EuYbSnCl₆ [P6̄, #174] by r2SCAN+rVV10 => energy of formation -2.21 eV per atom
NaLaGe2O6 [Pmn21] by DFT (r2SCAN) => energy of formation -2.32 eV per atom
La2YAl [Cmcm] by DFT (r2SCAN) => energy of formation -0.23 eV per atom
La₃TlO [Pm3̄m, #221] by r2SCAN+rVV10 => energy of formation -1.57 eV per atom
Ge₂TeI₂ [R3̄m, #166] by r2SCAN+rVV10 => energy of formation -0.18 eV per atom
Y₃Re [Pnma, #62] by DFT (r2SCAN) => energy of formation 0.06 eV per atom
NbS₂Br₂ [C2/m, #12] by r2SCAN+D4 => energy of formation -1.02 eV per atom
SrNiZnSi [Cmcm, #63] by DFT (r2SCAN) => energy of formation -0.43 eV per atom
BaCaP [Pnma, #62] by DFT (LDA) => energy of formation -0.89 eV per atom
Li₂CaGeO₄ [I4̄2m, #121] by hybrid DFT (HSE06) => energy of formation -2.32 eV per atom
MgPtCd₂ [Fm3̄m, #225] by DFT (r2SCAN) => energy of formation -0.35 eV per atom
KBa₄Zn₂Al₃Bi [Amm2, #38] by DFT (r2SCAN) => energy of formation -0.44 eV per atom
K₃TeF [Pm3̄m, #221] by DFT (r2SCAN) => energy of formation -1.95 eV per atom
Rb3Sn2F7 [Fmm2] by DFT (r2SCAN) => energy of formation -2.67 eV per atom
Sr₃TeO₆ [R3̄, #148] by DFT (r2SCAN) => energy of formation -2.54 eV per atom
GaPO₄ [I4̄, #82] by r2SCAN+rVV10 => energy of formation -2.33 eV per atom [expt.: GaPO4 (trigonal, P3121): formation enthalpy = -1413 kJ/mol]
LiYTe₂ [P3̄m1, #164] by DFT (r2SCAN) => energy of formation -1.54 eV per atom
CsRb₂BiF₆ [Pmmm, #47] by hybrid DFT (HSE06) => energy of formation -2.62 eV per atom
Ag₂Te [Pnma, #62] by DFT (r2SCAN) => energy of formation -0.07 eV per atom [expt.: Ag2Te (orthorhombic): formation enthalpy = -36 kJ/mol (298 K)]
K₂Hg₂I [P6₃/mmc, #194] by r2SCAN+rVV10 => energy of formation -0.75 eV per atom
Hf2GeTeSe [R3m] by r2SCAN+rVV10 => energy of formation -1.02 eV per atom
YZr₂TaO₈ [I4̄2m, #121] by DFT (r2SCAN) => energy of formation -3.61 eV per atom
NaBi3Te2 [P-3m1] by DFT (r2SCAN) => energy of formation -0.34 eV per atom
Hg4Zn2N [P-3m1] by DFT (r2SCAN) => energy of formation 0.08 eV per atom
HfGe [Cmcm, #63] by DFT (r2SCAN) => energy of formation -0.67 eV per atom
LiSc₂O₃ [P3̄m1, #164] by DFT (PBEsol) => energy of formation -3.02 eV per atom
Rb₂AgRhBr₆ [P3̄m1, #164] by DFT (PBEsol) => energy of formation -0.94 eV per atom
Ti2O3F [Pnnm] by r2SCAN+rVV10 => energy of formation -3.43 eV per atom
La₂Ga₃Ge₄ [Cmce, #64] by DFT (r2SCAN) => energy of formation -0.49 eV per atom
Na₃Li₂Hg₃ [P6₃/mcm, #193] by r2SCAN+rVV10 => energy of formation -0.23 eV per atom
TiTa₂ [P3̄m1, #164] by DFT (r2SCAN) => energy of formation 0.05 eV per atom
Pd₃HgCd₂ [P4/mmm, #123] by DFT (PBEsol) => energy of formation -0.38 eV per atom